gas-phase dissociative electron attachment e⁻ + TeCl(NEt2) → Te(NEt2) + Cl⁻ | r²SCAN-D4//ωB97X-D3(BJ) (remark: not checked against measurements) | thermochemical threshold at 0 K: -0.85 eV
Mg/Ge co-doped rocksalt AlN with 16.7% Mg and 16.7% Ge on the cation sites, fully relaxed, single Al32Mg8Ge8N48 SQS | r²SCAN+rVV10 (remark: this method missed its lab check) | energy difference from the wurtzite phase, E − E_wurtzite: 331.5 meV per formula unit
a Si vacancy near the interface of SiO2 on Si(111), 4.0 Å into the Si from interface 1, at a site bonded to 4 Si | HSE06 (remark: one site in one model; one charge is only metastable; a nearby site is lower; a lower state of another sort isn't counted; this method missed its lab check) | vertical charge transition level above the Si VBM (charge -1 → -2): 1.32 eV | Franck-Condon relaxation energy in charge state -2 after the vertical transition from -1: 0.18 eV | vertical charge transition level above the Si VBM (charge -2 → -1): 0.79 eV | Franck-Condon relaxation energy in charge state -1 after the vertical transition from -2: 0.36 eV | ΔQ (-1/-2): 4.4 amu^½ Å
aqueous-phase reaction of two molecules of HF with the low-k SiCOH model cluster Si(CH3)2(OH)–OSiH3 that breaks the Si–O bond, associative route in 1 M pre-associated etchant with 3 extra explicit solvent waters | ωB97M-V/SMD//B3LYP-D4 (remark: this method missed its lab check; the change with temperature is unreliable) | Gibbs free energy barrier at 80 °C (largest rise from the reactants or any preceding minimum): 84.5 kJ/mol | common logarithm of the transition-state theory (TST) rate per bond per second with 1 molar pre-associated etchant at 80 °C: 0.4
Ga2O3 with an amorphous structure, Ga atom (bonded to 5 O; 3.25 Å from the defect) at interstitial H (charge -1; as H on metal; nearest metals Ga at 1.6 Å, Ga at 2.5 Å, Ga at 3.0 Å, Ga at 3.2 Å and Ga at 3.3 Å) | LAK on r²SCAN geometries (remark: such values missed their lab check; a learned potential made the glass; usually not the lowest form at this charge; includes a lasting rearrangement of the glass) | ⁷¹Ga quadrupolar coupling constant C_Q: 14.6 MHz
rutile SnO2 [P42/mnm], Al on Sn's site next to N on O's site, charge -1, spin 1/2, about C2v symmetry, nucleus: Al with 5 O at 1.92 to 1.97 Å and 1 N at 2.03 Å, part of the defect, 2.03 Å from the atom with the most spin | r²SCAN on HSE06 geometries (remark: the isotropic part lacks core polarization) | isotropic ²⁷Al HFCC: -25.3 MHz | ²⁷Al anisotropic hyperfine constant b (A∥ = a + 2b): 0.42 MHz
AlCV2 [P6_3/mmc], V_Al–O complex, O with 2 Al and 2 V neighbors, incl. Al vacancy formation, μ_O from H2O with H2 as product, μ_Al from pure Al | PBEsol on rescaled r²SCAN geometries (remark: not checked against measurements) | solution energy E_sol excluding zero-point energy: 2.02 eV | solution energy E_sol with r²SCAN ZPE: 1.81 eV
zinc blende ZnS(110), unpassivated, etch step HF(g) → F (on 1 Zn) + H (on 1 S), with the surface's Zn-S parted (HF splitting its H-F bond, starting over Zn and S), 1.22 nm² surface cell | r²SCAN+rVV10 | ZPE correction to Ea (from the adsorbed state): -0.09 eV | ZPE correction to ETS (referenced to separated reactants): -0.04 eV | zero-point energy correction to the pre-reaction adsorption energy: 0.06 eV
Tb-doped, O-deficient tetragonal ZrO2 (P42/nmc) with Tb on 12.5% of cation sites and compensating vacancies on 3.12% of O sites, fully relaxed, single Zr28Tb4O62 SQS | PBEsol (remark: the same calculation in r2SCAN+rVV10 missed its lab check) | mean static relative permittivity at constant strain: 37.9 | smallest principal static relative permittivity, strain-clamped: 30.9 | intermediate principal component of the static permittivity tensor (clamped): 37.0 | greatest principal value of the static relative permittivity tensor at zero strain change: 45.6
rutile GeO2 [P4_2/mnm], gold incorporated on the germanium sublattice, most stable geometry for each charge state | HSE06 (remark: not checked against measurements) | V_rel (q = 0): 9.8 Å3
amorphous Ga-Zn oxide (Ga:Zn = 1:5), O atom (neighbours Ga at 1.91 Å (which has 3 O), Zn at 2.00 Å (4 O), Zn at 2.00 Å (4 O), Zn at 2.17 Å (4 O); 2.48 Å from the defect) at an O vacancy (charge 0; the missing O was bonded to 1 Ga and 3 Zn; nearest metals Ga at 1.4 Å, Zn at 1.7 Å, Zn at 2.0 Å, Zn at 2.3 Å and Zn at 3.4 Å) | HSE06 on r²SCAN geometries (remark: such values missed their lab check; a learned potential made the glass) | ¹⁷O quadrupole coupling constant (C_Q): -3.29 MHz | quadrupolar asymmetry parameter ηQ: 0.72
Ge-Si bond oxidation in an aqueous medium with H2O2 as the oxidizing agent (SiGe represented by a Ge(SiH3)(OH)2-SiH3 cluster), no additional explicit water molecules, 1 M etchant, stepwise oxidation | ωB97M-V/SMD//B3LYP-D4 (remark: this method missed its lab check; ωB97M-V's barriers for Ge and SiGe are far above those from measured etch rates) | Gibbs free energy barrier at 25 °C (largest rise from the reactants or any preceding minimum): 110.2 kJ/mol | log10 of the pseudo-first-order Eyring rate constant per bond in s⁻¹ at 25 °C and 1 mol/L etchant: -6.5 | log_10 of the per-bond second-order Eyring rate constant (M⁻¹ s⁻¹) at 25 °C in the dilute limit: -6.5
ligand redistribution WBr5(g) + SiH2Cl2(g) → WHBr4(g) + SiHBrCl2(g) | ωB97M-V//ωB97X-D3(BJ) (remark: not checked against measurements; strong spin-orbit coupling is left out) | doublet TS enthalpy relative to isolated reactants (T = 298 K): 50.4 kJ/mol
one He atom on free-standing monolayer 1H-MoS2 with a vacancy of one Mo and all its six S neighbours | transition-state theory on HSE06-D3(BJ) on r²SCAN+rVV10 geometries (remark: not checked against measurements; the empty opening is metastable; rough, by a factor of ten or more; no tunnelling) | common logarithm of the passage rate in s⁻¹ through one opening from gas at 1 bar and 25 °C: 3.3 | common logarithm of the passage rate in s⁻¹ through one opening from gas at 1 bar and 400 °C: 5.7
zinc-blende GaAs [F-43m], interstitial Ti, net spin 2 μB at charge +2 and 3 μB at charge +1 | r2SCAN (remark: this method missed its lab check) | (+1/+2) CTL above the VBM: 0.31 eV | (+1/+2) CTL below the CBM: 0.65 eV
monoclinic O2Zr [P2_1/c], complex formed by yttrium incorporated on the zirconium sublattice and silicon incorporated on the zirconium sublattice, charge 0, spin 1/2, about C1 symmetry, nucleus: Zr with 7 O at 2.05 to 2.31 Å, 2.12 Å from the atom with the most spin | DD-PBE0 on HSE06 geometries (remark: a lower, rearranged state exists; the isotropic part is numerically unsure by about 3 MHz; the isotropic part lacks core polarization) | a_iso(⁹¹Zr): 19.6 MHz